Simulation summary

3R-MoS2 (R3m), Er on Mo's site by DD-RSH-CAM → nearest-neighbour distance d$_{NN}$ of Er (neighbour: S), charge -1 2.59 Å, displacement of Er from the lattice site in charge state -1 0.01 Å, nearest-neighbour distance d$_{NN}$ of Er (neighbour: S), charge -2 2.58 Å, displacement of Er from the lattice site in charge state -2 0.01 Å, nearest-neighbour distance d$_{NN}$ of Er (neighbour: S), charge -3 2.59 Å, displacement of Er from the lattice site in charge state -3 0.02 Å